First-principles data

| Crystal | Case | Functional | Remark | Result |
|---|---|---|---|---|
| a-In–Ga–Zn–O with cation ratio In:Ga:Zn = 2:1:1 | O atom (bonded to 3 In and 1 Zn; to 2 In and 1 Zn without the defect; 3.70 Å from the defect) at an O vacancy (charge +2; the missing O was bonded to 1 In, 1 Ga and 1 Zn; nearest metals Ga at 2.1 Å, Zn at 2.1 Å, In at 2.3 Å, In at 3.7 Å and In at 3.8 Å) | DFT (r2SCAN) | not checked against measurements; a learned potential made the glass; without the cell's charged background, about 0.2 eV higher per unit of positive charge; with the core hole its sign may differ | initial-state O 1s binding-energy shift (relative to its element's mean in the defect-free film) 0.24 eV; initial-state O 1s binding-energy shift (relative to the same atom without the defect) 0.46 eV |
| Pt adatom on free-standing graphene with a F-passivated six-atom pore (one ring missing), one F on each of the 6 rim atoms | - | rev-vdW-DF2 on r2SCAN+rVV10 geometries | the same calculation in r2SCAN+rVV10 missed its lab check | energy relative to the free atom (at the transition state for passing through) -0.36 eV; energy relative to an adatom on the pristine sheet (at the transition state for passing through) 1.50 eV |
| ion-pair production in the gas phase (e + BClI → BI⁺ + Cl⁻ + e) | - | B2GP-PLYP-D3(BJ)//ωB97X-D3(BJ) | not checked against measurements | thermochemical threshold energy at 0 K 9.32 eV |
| reaction Al(CH3)(Cp)* → Al(CH3)* + (Cp)* on Al-terminated θ-CuAl2(001) | - | rev-vdW-DF2 | - | Al-C distance in the transition state (breaking bond) 2.89 Å; magnitude of the transition state's imaginary frequency (rigid slab) 17 cm-1; zero-point correction to the forward barrier 0.00 eV |
| a-SiO2 with a surface OH coverage of 4.1 per nm² | reaction O-[C2H6ClSi]* + MoCl5 → O-MoCl4* + [C2H6ClSi]Cl at a full inhibitor layer of dichlorodimethylsilane (bound by SiMe2Cl2 + H* → SiC2H6Cl* + HCl; 2.8 per nm²), less one molecule per cell,, lateral cell area 1.45 nm², under 10 Pa of gas | transition-state theory on r2SCAN+rVV10 | not checked against measurements; from a constrained structure, not a true saddle; one patch of a glass that a learned potential made; the slab has a lower form; the true top may be higher; with estimated vibrations | log10 of the net rate per site in s⁻¹, ignoring competing reactions (250 °C) -7.0; log10 of the net rate per site in s⁻¹, ignoring competing reactions (400 °C) -5.7; log10 of the net rate per site in s⁻¹, ignoring competing reactions (550 °C) -4.9 |
| gas-phase dissociative ionization e⁻ + TiCp(NH2) → Ti(NH2) + Cp⁺ + 2 e⁻ | - | r2SCAN-D4//ωB97X-D3(BJ) | not checked against measurements | thermochemical threshold energy at 0 K 12.44 eV |
| Mo(NH)(CO)2* dissociation to Mo(CO)2* + NH* on β-Mo2N(001) (Mo/N termination) | - | harmonic transition-state theory on r2SCAN+rVV10//rev-vdW-DF2 | the same calculation in rev-vdW-DF2 missed its lab check on barriers; the surface itself rearranges | log10 of the backward rate constant in s⁻¹ (300 °C, per site at unit coverages) 4.1 |
| a-In-Si-O with an In:Si atomic ratio of 5:1 | - | hybrid DFT (HSE06) | a learned potential made the glass; not checked against measurements | mean electron effective mass 0.264 m_e |
| Cl substituting for Si at the coincidence interface of Pnma NiSi(010) with two sheets of graphene | substituting on the most open Si site, one solute atom per 1.13 nm², matched at 4:21 surface cells, rotated by 12.6°, graphene strained by 2.4% and 1% | r2SCAN+rVV10 | not checked against measurements; an idealized interface, with no sites tried inside the graphene; the solute relaxes over 1 Å off that site | segregation energy from a substitutional site in bulk NiSi (negative if bound) -3.54 eV |
| amorphous ZrO2 | reaction Zr-O + HCl → Zr-Cl + H-O of one molecule with one Zr-O bond, at one 1.94 Å bond picked for a low transition state and for a low product, with the attacked Zr bonded to 6 O, and the leaving O to 2 Zr at an angle of 150° to the bond | rev-vdW-DF2 on r2SCAN+rVV10 geometries | the same calculation in r2SCAN+rVV10 missed its lab check on reaction energies; a learned potential made the glass; other bonds change too; the search is unsure in glasses with a metal; the molecule falls apart with no barrier; includes a lasting rearrangement of the glass | reaction energy (from the free gas and the empty glass, negative if favourable) -0.59 eV |
| N dopant at the O site of amorphous In-Ga-O with cation ratio In:Ga = 3:1 | mean across sites, E_F at CBM, reservoirs ½N2 and ½O2 | HSE06 (relaxed in HSE06) | a learned potential made the glass; not checked against measurements, and a related check on crystals missed | formation energy (charge +1) 5.06 eV; formation energy (charge 0) 4.76 eV; formation energy (charge -1) 4.05 eV |
| a-In–Ga–Zn–O with cation ratio In:Ga:Zn = 1:2:1 | O atom (bonded to 3 Ga; 2.49 Å from the defect) at interstitial H (charge -1; as a hydroxyl; nearest metals Ga at 2.5 Å, Ga at 2.6 Å, Ga at 2.9 Å, Ga at 3.0 Å and Zn at 3.2 Å) | HSE06 on r2SCAN geometries | such values missed their lab check; a learned potential made the glass; metals trap two of the electrons, and in HSE06 such forms are almost never as stable as charge +1 | quadrupole coupling C_Q of ¹⁷O 5.48 MHz |
| amorphous indium zinc oxide with an atomic In:Zn ratio of 1:2 | O atom (bonded to 3 In and 1 Zn at 2.06 to 2.22 Å), defect-free, melt-quenched sample 1 | LAK on r2SCAN geometries | such values missed their lab check; a learned potential made the glass | quadrupole coupling C_Q of ¹⁷O 2.32 MHz |
| InGaZnO4 with an amorphous structure | O atom (neighbours Ga at 1.79 Å (which has 3 O), In at 2.08 Å (5 O), In at 2.21 Å (6 O); 2.58 Å from the defect) at an O vacancy (charge +1; the missing O was bonded to 1 In, 1 Ga and 1 Zn; nearest metals Ga at 1.8 Å, In at 2.1 Å, Zn at 2.7 Å, Zn at 3.0 Å and Ga at 3.4 Å) | LAK on r2SCAN geometries | not checked against measurements; a learned potential made the glass; this form is never the stable one in HSE06 | isotropic ¹⁷O hyperfine coupling -68.0 MHz; principal ¹⁷O hyperfine value (smallest in size) -52.0 MHz; principal ¹⁷O hyperfine value (middle in size) -52.0 MHz; principal ¹⁷O hyperfine value (largest in size) -100 MHz |
| the reaction cyclo[CH(SiH3)CHCHCHCH]* → cyclo[CH(SiH2)CHCHCHCH]* + H* on Si-terminated MnP-type RhSi(011) (axes b < a < c) | - | RPBE//rev-vdW-DF2 | the barrier may be too low, as DFT didn't follow the whole path; it probably has a faster way to split | energy of the transition state relative to the gas-phase reactant -0.04 eV |
| decomposition of chemisorbed or physisorbed AlFI to surface-bound AlI and F on Al/Ni-terminated NiAl(110) | - | RPBE//rev-vdW-DF2 | this method puts whole depositions too far uphill | reaction energy (each species adsorbed separately) 0.63 eV |
| amorphous gallium zinc oxide with an atomic Ga:Zn ratio of 1:5 | O atom (bonded to 4 Zn; 3.96 Å from the defect) at interstitial H (charge +1; as a hydroxyl; nearest metals Zn at 2.4 Å, Zn at 2.6 Å, Zn at 2.6 Å, Zn at 2.6 Å and Zn at 2.7 Å) | HSE06 on r2SCAN geometries | such values missed their lab check; a learned potential made the glass | quadrupole coupling C_Q of ¹⁷O 1.63 MHz |
| amorphous In-Ga-Zn oxide (In:Ga:Zn = 1:1:2) | Zn atom (bonded to 3 O at 1.82 to 2.04 Å), defect-free, quenched sample 4 | HSE06 on r2SCAN geometries | such values missed their lab check; a learned potential made the glass | quadrupole coupling C_Q of ⁶⁷Zn 48.5 MHz |
| Pca21-phase HfO2 doped with 3.12% La and 3.12% Al (cation-site basis) and containing 1.56% compensating O vacancies (O-site basis) | zero external stress, single Hf30LaAlO63 SQS cell, concerted ferroelectric switching via tetragonal geometry | r2SCAN+rVV10 | this method missed its lab check; the tetragonal structure is distorted; real films switch at far lower fields | intrinsic coercive field from the path's steepest slope (forward) 15.1 MV/cm; intrinsic coercive field from the path's steepest slope (backward) 10.0 MV/cm |
| gas-phase DEA channel HfCl2(NH2)2 + e⁻ → HfCl2(NH2) + NH2⁻ | - | PBE0-D3(BJ)//ωB97X-D3(BJ) | not checked against measurements | thermochemical threshold energy at 0 K 3.95 eV |
| thermal ALD of RuAl on Al-terminated RuAl(100) from Ru(tmm)(CO)3, then AlH3(N(CH3)3) | doses: 10 Pa for 2 s then 100 Pa for 10 s, with 5 s purges, tmm: trimethylenemethane | a mean-field microkinetic model on rev-vdW-DF2 (worse than guessing on published processes) | this model missed its lab check; growth from the precursor alone may be false; the model has no sink for the precursor's carbon, so any that stays limits growth; some by-products' volatility is assumed; unlimited, CVD-like growth from an endless supply of gas, off the film's composition, with solid C favoured; the co-reactant alone keeps depositing its own metal | net Al growth per cycle (400 °C) 120000 atoms/nm²; net Ru growth per cycle (400 °C) 0.80 atoms/nm² |
| gas-phase reaction SnCl4(OMe2) → SnCl4 + Me2O | - | CCSD(T)//PBE0-D3(BJ) | not checked against measurements | bond dissociation enthalpy at 298 K 36.4 kJ/mol |
| adsorbed Ag cluster of size n = 5 on Ta(110) | before reaction with the surface | DFT (PBEsol) | the same calculation in r2SCAN+rVV10 missed its lab check | energy of the heaped or upright form less the flat-lying form 1.10 eV |
| the first intermediate in the aqueous cleavage of the Si-Si bond of Si(OH)3-SiH2OH (a cluster model of silicon) by HF | 3 further explicit waters, etchant at 1 mol/L, associative path; at this point: adduct | ωB97M-V/SMD//B3LYP-D4 | - | Si-Si Wiberg bond order (bond to the leaving group) 0.84; intrinsic atomic orbital charge on the central Si 1.54 e; intrinsic atomic orbital charge on the leaving Si 0.71 e; Si-F Wiberg bond order (new bond) 0.43 |